We ran r2SCAN on Cu replacing Si at the Σ5 (310) symmetric tilt boundary about [001] in fluorite-structured CoSi₂ (on a Si site at a distance of 1.2 Å from the grain boundary plane, 1 solute atom per 0.89 nm² of boundary) (remark: not checked against measurements) and found that its segregation energy from a substitutional site in bulk CoSi2 (negative if bound) is -0.84 eV.